[r2SCAN+U] Sr3Co2O6 in C2/m: density = 5.29 g/cc, energy above the convex hull of competing phases = 26 meV/atom
[r2SCAN+U+rVV10] triclinic copper selenate in P-1: density = 4.24 g/cc, energy above the convex hull of competing phases = 34 meV/atom
[r2SCAN+rVV10] rhombohedral indium aluminum oxide (InAlO2) in R-3m: density = 6.21 g/cc, energy above the convex hull of competing phases = 60 meV/atom, atomisation energy per atom = 5.47 eV per atom, electronic density of states at the Fermi level N(EF) = 0.00 per eV per atom
[r2SCAN+rVV10] orthorhombic F3NNbO2Ta in Pnma: density = 5.11 g/cc, energy above the convex hull of competing phases = 57 meV/atom, atomisation energy per atom = 6.40 eV per atom
[r2SCAN+U] monoclinic rubidium lead bismuth fluoride (RbPbBiF6) in Cm: density = 6.47 g/cc, energy above the convex hull of competing phases = 24 meV/atom
[DFT-r2SCAN] orthorhombic lithium magnesium oxide (Li2MgO2) in Ibca: density = 2.34 g/cc, energy above the convex hull of competing phases = 81 meV/atom, atomisation energy per atom = 4.41 eV per atom
[DFT-r2SCAN] tetragonal BO4V in I-4: density = 2.49 g/cc, energy above the convex hull of competing phases = 17 meV/atom
[DFT-r2SCAN] triclinic AlB6GdNaO18Sr4Y in P1: density = 4.38 g/cc, energy above the convex hull of competing phases = 23 meV/atom